| Compound | Case | Theory | Remark | Energy of mixing from MoPBr and WPBr as such sheets [meV/atom] |
|---|---|---|---|---|
| ordered Mo$_{0.25}$W$_{0.75}$PBr | isolated sheet | PBE | doubtful: the cell and its end members may not have kept one structure | -2.733 |